Computed values

amorphous SiO₂ with a surface OH density of 4.1 nm⁻², band of the O-H stretch of OH bonded to Si (2 modes per cell) at the reacting site before the step O-H* + Si(nPr)(OMe)3 → O-Si(nPr)(OMe)2* + MeOH, 1.5 nm² cell / DFT-PBEsol (remark: such values missed their lab check in r2SCAN+rVV10; one small patch, and a learned potential made the glass) / harmonic freq. (intensity-weighted avg.): 3743 1/cm
polar orthorhombic ZrO₂, Au substitutional on Zr / r2SCAN with HSE06 band edges / ZPL position for hole capture by a center of charge -2: 2.99 eV / relaxation energy for hole capture in charge state -2: 1.00 eV / mean phonon energy of the q → q + 1 hole-capture transition with q = -2: 60 meV / HR factor S, lower limit (h⁺ capture, charge state -2): 16.6 / classical barrier for nonradiative hole capture in charge state -2: 0.99 eV / free-to-bound emission linewidth at room temperature (hole capture in charge state -2): 0.64 eV
gas-phase dissociative ionization e⁻ + iPrCp → C5H4⁺ (SMILES [C]1C=CC=C1) + iPr + 2 e⁻, parent molecule: isopropylcyclopentadienyl radical / r2SCAN-D4//ωB97X-D3(BJ) (remark: not checked against measurements) / reaction threshold energy from thermochemistry at 0 K: 12.41 eV
a-InGaZnO₄ (cooling rate 3 K/ps), O atom (bonded to 1 In, 1 Ga and 1 Zn; 2.87 Å from the defect) at an O vacancy holding one H (charge +1; as H on metal; the missing O was bonded to 1 In, 1 Ga and 2 Zn; nearest metals Zn at 1.8 Å, In at 2.2 Å, Zn at 2.3 Å, Zn at 3.0 Å and Ga at 3.1 Å) / LAK on r2SCAN geometries (remark: such values missed their lab check; a learned potential made the glass) / ¹⁷O quadrupole coupling constant (C_Q): 4.50 MHz
diamond cubic Si (Fd-3m), As on Si's site next to interstitial O, charge +1, Cs symmetry, local vibrational mode: the highest of 2, an asymmetric Si-O-Si stretch / DFT-r2SCAN / change in harmonic vibrational frequency upon ¹⁸O labeling of the ¹⁶O atom of the defect: -52.1 1/cm
O vacancy holding one H in amorphous Ga-Zn oxide (Ga:Zn = 1:5), charge +1, with H bonded to Ga at 1.64 Å, Zn at 1.72 Å, and 2.56 Å from the nearest O / DFT-r2SCAN (remark: a learned potential made the glass; this method's wavenumbers just missed their lab check) / highest hydrogen mode frequency, harmonic: 1695 1/cm / Bader charge on H: -0.45 e
atomic O on O-precovered Rh(111) (9.9 O/nm²), 1.01 nm² cell / rev-vdW-DF2 (remark: this method missed its lab check on clean surfaces) / formation energy relative to H₂O(g) and H₂(g): 1.62 eV / adsorption energy penalty vs. the clean surface (positive = weaker binding): 1.40 eV
C5 Ti8 (#166) / r2SCAN+rVV10//rev-vdW-DF2 (remark: not checked against measurements) / formation energy: -0.88 eV atom⁻¹